Within LDA, 8H-SiC (space group P63mc) (started as P63mc (form 1)) is found to have an energy relative to the zinc blende structure of -0.78 meV/atom.

Within PBE, HgS (space group P3121) (remark: doubtful: it includes the strain energy of another functional's geometry) is found to have an energy relative to the zinc blende structure of 173.2 meV/atom.

Within LDA, BN (space group No. 194) (remark: doubtful: it includes the strain energy of another functional's geometry) is found to have an energy relative to the zinc blende structure of 1742 meV/atom.

4H-ZnS (started as P63mc) was studied in PBE, where its energy relative to the zinc blende structure equals 1.43 meV/atom.

Within PW91, ZnSe (space group P63/mmc) is found to have an energy relative to the zinc blende structure of 323.2 meV/atom.

rock salt BP was studied in PET-OMat-S (machine-learned potential), where its energy relative to the zinc blende structure equals 1034 meV/atom.